Calculated properties

| compound | symmetry | method | remark | formation energy from the elements [eV atom⁻¹] |
|---|---|---|---|---|
| Ca2AuN | Fm-3m | PBEsol | - | -0.27 |
| 1T-PdSe2 | P-3m1 | rev-vdW-DF2 | - | -0.30 |
| PtFe2 | P-3m1 | PBEsol | doubtful: it includes the strain energy of another functional's geometry | 0.04 |
| K2BiPb3 | R-3m | SevenNet-l3i5 (machine-learned potential) | - | -0.25 |
| Pt3PdGe4 | Pm | PET-OMAD-S (machine-learned potential) | - | -0.52 |
| Zr2TiSiO8 | I-4m2 | MACE-MPA-0 (machine-learned potential) | - | -3.27 |
| C15 Mg2La | Fd-3m | PET-OMAD-S (machine-learned potential) | - | -0.12 |
| InGaNAs | P3m1 | TPSS | - | 0.22 |
| ordered In0.75Ga0.25As0.5Sb0.5 | P-4m2 | PBE | - | -0.18 |
| KCuO | P6_3/mmc | PBEsol | - | -0.62 |
| WTiS2Te2 | P-6m2 | rev-vdW-DF2 | - | -0.66 |
| TiIrAl2 | I4/mmm | SevenNet-0 (machine-learned potential) | doubtful | -0.73 |
| Fe2Co3Pt3 | P-4m2 | RPBE | doubtful: it includes the strain energy of another functional's geometry | -0.14 |
| TiNb4N5 | Immm | PBE+SOC | doubtful: it includes the strain energy of another functional's geometry | -1.35 |
| Pb2Sc2Te5 | Cm | PBEsol | - | -0.76 |
| WVGeSi3 | Cm | PET-MAD-S 1.6 (machine-learned potential) | - | -0.24 |
| NbTa5C6 | P-3m1 | r2SCAN | - | -0.73 |
| CoNiB2 | P4/mmm | r2SCAN | doubtful: it includes the strain energy of another functional's geometry | 0.08 |
| Hf2TiNiSi8 | Pm | PBE | doubtful: it includes the strain energy of another functional's geometry | -0.40 |
| Sc2CN | P4/mmm | PBE | - | -1.03 |
| ThAl4C4 | I4/m | r2SCAN+SOC | doubtful: it includes the strain energy of another functional's geometry | -0.39 |
| AuSbO2 | R-3m | PBEsol | - | -0.63 |
| Ta2N2PI | Pc | PET-OMAD-S (machine-learned potential) | - | -0.63 |
| Al2Ir | P4/mmm | PET-OMat-S (machine-learned potential) | - | -0.67 |
| BaCoPtAs2 | I-4m2 | LDA | not the ground state; doubtful: it includes the strain energy of another functional's geometry | -0.62 |
| IrRhAl2 | P4/mmm | r2SCAN | doubtful: it includes the strain energy of another functional's geometry | -1.08 |
| MgZnGa4O8 | F-43m | PBEsol | - | -2.07 |
| Ti3PtSi4 | Pm | PBEsol | - | -0.66 |
| YMn3Hf3Ge6 | P6mm | PBEsol | - | -0.31 |
| GeMoS2Se2 | Cm | rev-vdW-DF2 | - | -0.32 |
| Fe6PtMn | P4/mmm | PET-OMat-S (machine-learned potential) | - | 0.01 |
| CoCaCr4O8 | F-43m | r2SCAN | not the ground state | -2.37 |